First-principles data

r²SCAN+rVV10 gives ferroelectric orthorhombic (Pca2_1) Hf0.5Zr0.5O2 with 1.56% uncompensated oxygen vacancies (per O site) (+2% biaxial strain relative to the polar phase's (111) plane, lowest-energy orientation for this phase, one Hf16Zr16O63 SQS cell) an ECN of Hf of 6.7, an average bond length of Hf of 2.143 Å, an ECN of Zr of 6.4, an average bond length of Zr of 2.152 Å, an ECN of O of 3.4 and an average bond length of O of 2.147 Å.